{"formula": "Sr4Hf3TiO12", "sg": "P-1", "case": "neutral Sr vacancy (8-fold site), 40-atom cell", "xc": "AM05", "remark": "doubtful: the moment doesn't fit the electron count, so bands are partly filled on this k-mesh", "total magnetic moment per cell [Bohr magnetons]": 0.664, "maximum atom-resolved spin moment [Bohr magnetons]": 0.130}
{"formula": "tetragonal perovskite RuSrO3", "sg": "I4/mcm", "case": "substitutional hafnium on the ruthenium site (HfRu), 1 out of 8", "xc": "MGGAC", "average DOS within approximately ±0.4 eV of the Fermi level [states/eV per atom]": 0.229, "spin polarization near the Fermi level [%]": -97.14, "total magnetic moment per cell [Bohr magnetons]": 14, "maximum atom-resolved spin moment [Bohr magnetons]": 1.601}
{"formula": "Ag3Pd5", "sg": "Fmmm", "xc": "DFT-r2SCAN", "lattice parameter a [Å]": 5.578, "unit cell dimension b [Å]": 8.095, "unit-cell edge length c [Å]": 11.14, "density [g/cc]": 11.30, "avg. NN distance rNN [Å]": 2.766, "minimum interatomic distance [Å]": 2.758}
{"formula": "AlCu3Pt4", "sg": "C2/m", "case": "substitutional cobalt on the platinum site (CoPt), 1 out of 16", "xc": "DFT-r2SCAN", "lattice parameter a [Å]": 5.590, "unit cell dimension b [Å]": 5.585, "unit-cell edge length c [Å]": 7.468, "doped-site bond distance d_avg, averaged over the 12 nearest neighbours [Å]": 2.656, "relative change in mean atomic volume [%]": -0.528}
{"formula": "Sr2Ag2ZrS5", "sg": "C2/m", "xc": "PET-MAD-S 1.6 (machine-learned potential)", "remark": "without LO-TO splitting", "highest phonon wavenumber at q = 0 (without LO–TO splitting) [cm-1]": 333}
{"formula": "rhombohedral Sb", "case": "substitutional nickel (NiSb), 1 out of 32", "xc": "BEEF-vdW", "remark": "doubtful: it includes the strain energy of another functional's geometry", "substitutional energy [eV]": 1.2}
{"formula": "Mo5Se8Te2", "sg": "Cm", "case": "two-dimensional (2D) nanosheet, 1-layer slab", "xc": "PET-MAD-S 1.6+D3(BJ) (machine-learned potential)", "cleaving energy [J m⁻²]": 0.4}
{"formula": "MgBaF4(010) slab", "sg": "Cmc2_1", "case": "7.3 Å thick film", "xc": "HSE12", "remark": "doubtful: it includes the strain energy of another functional's geometry", "surface energy γ [J m⁻²]": 0.3}
{"formula": "reidite (ZrSiO4)", "case": "substitutional bromine on the oxygen site (BrO), 1 out of 16", "xc": "AM05", "remark": "doubtful: it includes the strain energy of another functional's geometry", "substitutional energy [eV]": 7.5}
{"formula": "BaSi4O9", "sg": "P-6c2", "case": "substitutional niobium on the silicon site (NbSi) (6-fold site), 1 out of 8", "xc": "MACE-MPA-0 (machine-learned potential)", "substitutional energy [eV]": 0.5}
{"formula": "Y2ScTe2", "sg": "P4/mbm", "case": "(101) surface, 12.4 Å film", "xc": "DFT-r2SCAN", "theoretical energy gap [eV]": 0.0}
{"formula": "Fe5Ir", "sg": "P4/mmm", "xc": "DFT-r2SCAN", "average DOS within approximately ±0.2 eV of the Fermi level [states/eV per atom]": 0.491, "spin polarization near the Fermi level [%]": -37.70, "maximum atom-resolved spin moment [Bohr magnetons]": 3.092}
{"formula": "GaFeMn2(110) slab", "sg": "Fm-3m", "case": "8.2 Å thick film", "xc": "DFT (LDA)", "remark": "doubtful: it includes the strain energy of another functional's geometry", "surface energy γ [J m⁻²]": 2.4}
{"formula": "BiSrAs", "sg": "Cmcm", "xc": "HSE12", "remark": "doubtful", "average DOS within approximately ±0.2 eV of the Fermi level [states/eV per atom]": 0.279}
{"formula": "Ni3Mo", "sg": "P6_3/mmc", "case": "substitutional rhenium on the molybdenum site (ReMo), 1 out of 6", "xc": "DFT-r2SCAN", "substitutional energy [eV]": 0.4}
{"formula": "Cd3SSe2(10-10) slab", "sg": "P6_3mc", "case": "3.7 Å thick film", "xc": "HSEsol", "remark": "doubtful: it includes the strain energy of another functional's geometry", "surface energy γ [J m⁻²]": 0.3}
{"formula": "Co3Fe4", "case": "slab cut parallel to the (001) plane, t_film ≈ 10 Å, surface ∥ parent {100}_cubic", "xc": "PBEsol+SOC", "work function Φ [eV]": 4.1}
{"formula": "Tl2Li4ICl5", "sg": "I-42m", "xc": "HISS", "theoretical energy gap [eV]": 4.8}
{"formula": "RuMnTa2", "sg": "P4/mmm", "xc": "optPBE-vdW", "average DOS within approximately ±0.2 eV of the Fermi level [states/eV per atom]": 0.851, "avg. Fermi velocity vF [10⁵ m/s]": 3.047, "maximum atom-resolved spin moment [Bohr magnetons]": 0.000}
{"formula": "IrRh3Cu3", "sg": "P63/m", "xc": "r2SCAN+D3(BJ)-ATM", "average DOS within approximately ±0.4 eV of the Fermi level [states/eV per atom]": 0.979}
{"formula": "Sc2Zr2Ag", "sg": "I4/mmm", "xc": "DFT (LDA)", "average DOS within approximately ±0.4 eV of the Fermi level [states/eV per atom]": 1.238}
{"formula": "KPO2H2", "sg": "C2/c", "case": "substitutional germanium on the phosphorus site (GeP), 1 out of 4", "xc": "DFT-HSE06", "theoretical widest gap in the density of states around EF [eV]": 5.138, "theoretical occupied-unoccupied gap [eV]": 0.875, "total magnetic moment per cell [Bohr magnetons]": 1, "maximum atom-resolved spin moment [Bohr magnetons]": 0.320}
{"formula": "Hf3NiGe2", "sg": "Pnma", "case": "(001) surface, 10.2 Å film", "xc": "r2SCAN+rVV10", "surface energy γ [J m⁻²]": 2.2}
{"formula": "Au4Ti", "sg": "C2/m", "case": "substitutional gallium on the gold site (GaAu), 1 out of 24", "xc": "SevenNet-0 (machine-learned potential)", "substitutional energy [eV]": -0.2}